DFT results

a bilayer heterojunction with a ZrS2 top layer and a polar CuBiP2S6 bottom layer (√3×√3-on-1×1 heterostructure, rotation angle θ = 30°, misfit strain in the polar layer, which is polarized toward the ZrS2 on its Cu-containing side) was studied in r2SCAN+rVV10 (remark: not checked against measurements), where its valence band maximum relative to the vacuum above (at 0.47 of the way from Γ to M in the supercell's folded zone) equals -6.137 eV, its contribution of layer 1 from the bottom to the valence band maximum equals 99 %, its contribution of layer 2 from the bottom to the valence band maximum equals 1 %, its CBM relative to the vacuum level above, at M of the folded supercell Brillouin zone equals -5.296 eV, its layer-resolved CBM weight (layer 1, numbered bottom to top) equals 2 % and its layer-resolved CBM weight (layer 2, numbered bottom to top) equals 98 %.
chd adsorbed on Mo(110) precovered with 5.3 Br per nm² (1.12 nm² cell, chd: 1,3-cyclohexadiene) was studied in rev-vdW-DF2 (remark: the layer rearranges into a higher form than its reference, and a lower one may exist), where its shortest C–Mo bond length between adsorbate and surface equals 2.22 Å, its shortest H–Mo bond length between adsorbate and surface equals 1.95 Å, its length of the longest C-C bond within the adsorbed species equals 1.53 Å and its C-H bond length of the adsorbed species equals 1.17 Å.
An O atom (bonded to 2 Ga and 1 Zn at 1.82 to 2.06 Å) in non-crystalline Ga-Zn oxide of metal composition Ga:Zn = 5:1 (defect-free, melt-quenched sample 7) was studied in LAK on r2SCAN geometries (remark: such values missed their lab check; a learned potential made the glass), where its ¹⁷O C_Q equals 4.25 MHz.
The etch step (*Ge)(*GeCl)(*Si)SiCl → the surface without it + SiCl2(g) (SiCl2 leaving, with its neighbour's Cl; once the site has reacted with 1 Cl2) on bare Si0.5Ge0.5(100) with buckled dimers (p(2×2)) (1.22 nm² surface cell) was studied in r2SCAN+rVV10 (remark: for the first to leave a perfect terrace; one random arrangement of the alloy), where its outward surface dipole change per cell from before to after the step, with any gas-phase product removed equals 0.30 e Å.
Ag on Zn's site next to interstitial H in wurtzite ZnO (P63mc) (charge +1, spin 1/2, about Cs symmetry, nucleus: Zn with 4 O at 1.96 to 2.01 Å, 3.76 Å from the atom with the most spin) was studied in DFT-HSE06 (remark: sensitive to the k-mesh), where its C_Q(⁶⁷Zn) equals 6.89 MHz, its EFG asymmetry parameter η equals 0.63, its Voronoi spin population of the atom equals 0.007 electrons, its spin-up minus spin-down s occupation in the atom's PAW sphere equals -0.001 electrons, its p-projected spin magnetization within the atom's PAW sphere equals 0.002 electrons and its atomic d spin population ρ_d (PAW sphere) equals 0.006 electrons.
The band of the bend of OH bonded to two Hf (the 2nd highest in wavenumber of 4 such; one mode per cell) at the reacting site before the step O-H* + O-MoO2Cl* → (O)2MoO2* + HCl (earlier: MoO2Cl2 binds at O-H and loses Cl as HCl) on hydroxylated (-111) surface of monoclinic HfO2 with 2.3 terminal OH/nm² and 2.3 bridging OH/nm² (cell area 1.3 nm²) was studied in rev-vdW-DF2 (remark: such values missed their lab check in r2SCAN+rVV10; other bonds also changed, which the equation doesn't show), where its harmonic wavenumber equals 872 cm-1.
Within rev-vdW-DF2//r2SCAN+rVV10, the reaction O-H* + SiH3(NiPr2) → O-SiH3* + HNiPr2 (first ligand exchange) on GaN(0001), with OH on three in four of the top Ga atoms and H2O on the rest (1.05 nm² cell) (remark: r2SCAN+rVV10 missed its lab check on barriers; other bonds change too; the polar slab has an unscreened field) is found to have an E_a (relative to an intermediate) of 0.30 eV, an E_TS − E(separated reactants) of -0.15 eV, a reverse barrier height with respect to the products in their adsorbed state of 0.73 eV and a maximum uphill energy along the full pathway through desorption, from any state to any later one of 0.36 eV.
A W atom (bonded to 5 Cl, and to 2 Si and 2 Ni of the surface) of intact adsorbed WCl5 on bare NiSi(010), in the setting Pnma, whose b is the shortest axis (coverage 0.89 per nm²) was studied in r2SCAN on r2SCAN+rVV10 geometries (remark: the thin slab distorts; the surface is metastable, as it has a lower form; at best metastable, as a reacted form is lower), where its ground-state q_Bader(W) equals 1.43 e, its atoms-in-molecules (AIM) charge on W with the core vacancy present and its charge counted equals 0.96 e, its site-resolved W spin moment in the electronic ground state equals 1.38 μB, its on-site spin magnetic moment μ_s of W (XPS final state, with core hole) equals 0.69 μB and its Bader electrons gained by the adsorbate upon core-hole creation (overestimates the charge transfer) equals 1.26.
Within DFT-r2SCAN, diffusion of the O interstitial or interstitialcy along the (0001) twin boundary in WC-type TaN (remark: not checked against measurements) is found to have an E_seg relative to the same defect in bulk TaN (negative = bound) of 0.12 eV.
aqueous [Ti(C2O4)2(H2O)3] (pentagonal bipyramidal, singlet, ligand bound by 4 carboxyl O; ligand, in any protonation state: oxalate) was studied in ωB97M-V/SMD//B3LYP-D4 with no outer waters, where its smallest Ti–O_carboxyl WBI equals 0.51, its highest Ti–O(carboxyl) Wiberg bond order equals 0.74, its minimum Ti–water Wiberg bond order equals 0.36 and its highest WBI among the Ti–H2O bonds equals 0.40.
Within r2SCAN molecular dynamics, the recoil ejection of CuO from the surface of initially bare Cu(111), then modified (added O: 9.1 per nm²) (kick along the outward normal to the group CuO as a whole with ligands that it shared with its neighbours, which has 6 Cu-Cu, 1 Cu-O and 2 O-Cu bonds to the surface and whose Cu lies 0.75 Å below the highest atom, 0.66 nm² cell at 0 K, one trajectory after a recoil of 11.09 eV) (remark: may be off, as the trajectory didn't conserve energy well) is found to have a CuO kinetic energy perpendicular to the surface at 106.34 fs of 1.77 eV and a CuO kinetic energy perpendicular to the surface at 128.87 fs of 1.61 eV.
Within ωB97M-V//ωB97X-D3(BJ), the gas-phase abstraction Si(CH3)3(N(CH3)2) + Cl → Si(CH2)(CH3)2(N(CH3)2) + HCl is found to have a reaction enthalpy ΔH_r (298 K) of -7.5 kJ/mol, a free enthalpy of reaction Δ_rG at 100 °C and 1 bar of -18.4 kJ/mol, a free enthalpy of reaction Δ_rG at 200 °C and 1 bar of -21.3 kJ/mol, a free enthalpy of reaction Δ_rG at 300 °C and 1 bar of -24.2 kJ/mol and a free enthalpy of reaction Δ_rG at 400 °C and 1 bar of -27.1 kJ/mol.
Nb_Zr–Va_O in monoclinic ZrO2 (charge -1, spin 1, on the O site with 4 Zr at a mean 2.21 Å, about C1 symmetry, nucleus: O with 2 Zr at 2.01 to 2.09 Å and 1 Nb at 2.14 Å, 2.14 Å from the atom with the most spin) was studied in DFT-HSE06, where its Fermi contact hyperfine coupling a_iso of ¹⁷O equals 2.57 MHz, its axial component of the ¹⁷O hyperfine tensor, (A∥ − A_iso)/2 equals -1.52 MHz, its oxygen-17 quadrupole coupling constant (QCC) equals -1.36 MHz, its EFG asymmetry parameter η equals 0.39, its Voronoi spin population of the atom equals 0.070 electrons and its spin-up minus spin-down s occupation in the atom's PAW sphere equals -0.001 electrons.
Within ωB97M-V/SMD//B3LYP-D4, the aqueous cleavage of the Si-Si bond of SiF3-SiH2CH3 (a cluster model of carbon-doped silicon) by water (+3 explicit H2O, pure H2O, associative) (remark: this method missed its lab check; a structure keeps a stray imaginary mode) is found to have a relative free energy of the product complex (PC) at 25 °C, with the sum of the isolated reactants set to zero of -95.1 kJ/mol.
Within DFT-PBEsol, Al3Sc (Pm-3m) (ordered fcc (L1_2), tensile axis ∥ [211], σ_ij = 0 except for the axial component) is found to have a Cauchy stress at 1% tensile strain of 1.79 GPa, a Cauchy stress at 2.5% tensile strain of 4.22 GPa, a Cauchy stress at 5% tensile strain of 7.49 GPa, a Cauchy stress at 7.5% tensile strain of 9.76 GPa, a Cauchy stress at 10% tensile strain of 11.0 GPa and a Cauchy stress at 12.5% tensile strain of 11.9 GPa.
Within LC-ωPBE-D3(BJ)/SMD//B3LYP-D4, the aqueous reaction H3PO4 + Si(SiH3)3(NHSiH3) → SiH3(NH2) + Si(SiH3)3(OP(O)(OH)2) (undissociated molecules at 1 mol/L in pure water, no explicit solvent) (remark: checked against only a few measurements) is found to have a free-energy change ΔG from reactants to products at 25 °C of -23.9 kJ/mol.
Within r2SCAN+rVV10, RuCp2 adsorbed on Ge(111), with one Cl on each top Ge atom (non-dissociative adsorption, θ = 0.80 nm⁻²) (remark: the gap nearly closes, so it's sensitive to the cell and method) is found to have a Bader net charge on the adsorbed molecule or its fragments of 0.07 e and an E_vac(after adsorption) − E_vac(before adsorption) of -0.31 eV.
Within DD-r2SCAN, Mg_Ge in α-quartz GeO2 (P3_121) (total magnetization 4 μB (charge +2) and 3 μB (charge +1), defect in a metastable atomic configuration at charges +2 and +1) (remark: the same atoms are lower as another defect; such barriers missed their lab check, and real ones can be far lower) is found to have a classical activation energy for hole capture at charge +1, from the CC diagram of 0.07 eV and a Marcus barrier for hole capture in charge state +1 of 0.05 eV.
Within PBEsol + Landauer transport, W at the Si site of the Σ9 (221) symmetric tilt grain boundary about [1-10] in fluorite CoSi2 (areal solute density 2.36 atoms/nm²) (remark: the same calculation in r2SCAN missed its lab check on pure metals' clean boundaries; the solute changed the boundary's structure; may not be converged) is found to have an added area-specific resistance vs. the undoped boundary of 0.85 fΩ m², an ASR (area-specific resistance) of 2.74 fΩ m², a 1 − T̄ (T̄ = mean electron transmission probability) of 69.2 % and a Landauer conductance divided by cross-sectional area of 0.2524 ×10¹⁵ S/m².
Within r2SCAN with semicore states, an O atom (bonded to 1 In and 2 Ga at 1.82 to 2.13 Å) in non-crystalline In-Ga oxide of metal composition In:Ga = 1:5 (defect-free, melt-quenched sample 4) (remark: such values missed their lab check; a learned potential made the glass) is found to have a ¹⁷O C_Q of 5.00 MHz.
An In atom (bonded to 5 O; 2.59 Å from the defect) at interstitial H (charge +1; as a hydroxyl; nearest metals Zn at 2.3 Å, Zn at 2.3 Å, Zn at 2.6 Å, In at 2.6 Å and In at 2.8 Å) in non-crystalline In-Zn oxide of metal composition In:Zn = 1:1 was studied in LAK on r2SCAN geometries (remark: such values missed their lab check, which had only other elements; a learned potential made the glass), where its C_Q (e²qQ/h) of ¹¹⁵In equals -266 MHz.
Within DFT-PBEsol, P42/nmc tetragonal HfO2 containing 12.5% scandium and 6.25% tungsten on the metal sites (σ = 0, single SQS configuration, Hf26Sc4W2O64) (remark: not checked against measurements; the tetragonal cell is distorted, and is tetragonal only on average) is found to have a shortest pseudocubic lattice parameter of 5.040 Å, an intermediate-length cell edge in the pseudocubic setting of 5.067 Å and a pseudocubic long-axis length of 5.191 Å.
Within LAK + Landauer transport, Ti solute at the fcc Ir Σ7 (321)[-111] STGB (dopant on Ir site, 3.62 dopant atoms/nm²) (remark: the same calculation in r2SCAN missed its lab check on pure metals' clean boundaries; the solute hardly binds there; the solute's site lies off the boundary plane; may not be converged) is found to have an added area-specific resistance vs. the undoped boundary of 0.112 fΩ m², an ASR (area-specific resistance) of 0.929 fΩ m², a 1 − T̄ (T̄ = mean electron transmission probability) of 64.7 % and a Landauer conductance divided by cross-sectional area of 0.6968 ×10¹⁵ S/m².
the protonolysis reaction SiH3F(g) + H2(g) → SiH4(g) + HF(g) was studied in ωB97X-D3(BJ), where its ΔS‡(298 K, 1 bar) relative to separated reactants on the singlet surface equals -103.0 J/(mol K) and its ZPVE term in the enthalpy barrier for the singlet channel with respect to infinitely separated reactants equals 10.3 kJ/mol.